Within PBEsol, the (11-20) surface plane of TiMoN2 (titanium molybdenum nitride) [P-6m2] (film 8.7 angstroms in thickness) is found to have an electron work function of 4.08 eV. Within PW91, the (100) surface plane of Pb3Se2Te [Immm] (film 6.7 angstroms in thickness) (remark: doubtful) is found to have an electron work function of 4.25 eV. The (11-20) surface plane of ZnAl3C3 (zinc aluminum carbide) [R3m] (film 5.1 angstroms in thickness) was studied in LDA, where its electron work function equals 4.29 eV. The (010) surface plane of intermetallic TiMo [Cmmm] (film 4.7 angstroms in thickness) was studied in LDA, where its electron work function equals 4.81 eV. Within PBEsol, the (110) surface plane of rock-salt EuO (film 8.8 angstroms in thickness) is found to have an electron work function of 2.37 eV. In the lab, EuO (Fm-3m) shows a work function of 1.8 eV. A 2D form of NbBiCl (niobium bismuth chloride) [P3m1] (1-layer-thick film) was studied in rev-vdW-DF2, where its electron work function equals 4.06 eV. Within r2SCAN+rVV10, the (100) surface plane of ordered W0.8Mo0.2 [C2/m] (film 19.3 angstroms in thickness) is found to have an electron work function of 4.43 eV. Within PBE, the (11-20) surface of PtSeTe [P3m1] (7.8 Å film) is found to have an electron work function of 4.94 eV.